Simulation summary

MgHfO3 in R-3, wavelength: 213, thickness: 1200, diameter: 40, bias: 3, gap: HSE06, bands: semilocal; a photodiode's simulation (drift-diffusion, with HSE06's gap and AMSET on r²SCAN's bands); quantum efficiency at 213 nm: 0.00 %; bandwidth-efficiency product: 0.00 GHz
orthorhombic BaZn2(BO3)2 in No. 19, wavelength: 213, thickness: 1000, diameter: 30, bias: 2, gap: G0W0, bands: semilocal; a photodiode's simulation (drift-diffusion, with G0W0's gap and AMSET on r²SCAN's bands); quantum efficiency at 213 nm: 0.00 %; bandwidth-efficiency product: 0.00 GHz